At the PBEsol level, Ti4Ir2Ru (P-1) shows an energy relative to the composition-weighted average of Ti4Ir3 and Ti4Ru3 in their R-3 forms of -38.88 meV atom⁻¹.